Calculated properties

[ωB97M-V//r2SCAN+rVV10] aminated (001) facet of monoclinic HfO₂ with bridge sites occupied by NH₂ at 3.8 groups/nm² and OH at 3.8 groups/nm², reaction N-H* + Ru(tmm)(CO)3 → N-Ru(CO)3(tmm·H)* (Ru(tmm)(CO)3 = tricarbonyl(trimethylenemethane)ruthenium), 1.06 nm² cell (remark: r2SCAN+rVV10 missed its lab check on barriers; the slab has a lower form): transition-state energy (relative to the separated reactants) = 1.08 eV
[transition-state theory on r2SCAN+rVV10] bare TiN(100) slab, (ethylcyclopentadienyl)(pyrrolyl)ruthenium adsorbed, 1.16 nm² cell, gas at 10 Pa (remark: not checked against measurements; a lower, reacted state exists): log10 of the equilibrium fractional coverage by the intact molecule, ignoring reactions (250 °C) = 0.0
[ωB97M-V//r2SCAN+rVV10] (101) surface of α-cristobalite SiO₂ with an areal chlorine density of 4.9 nm⁻², reaction Cl* + Hf(MeCp)2Me(OMe) → Me* + Hf(MeCp)2Cl(OMe) (Hf(MeCp)2Me(OMe) = methoxo(methyl)bis(methylcyclopentadienyl)hafnium), 1.63 nm² cell (remark: r2SCAN+rVV10 missed its lab check on barriers; a higher saddle may lie on the way): activation barrier (from the adsorbed state) = 1.13 eV, transition-state energy (relative to the separated reactants) = 0.38 eV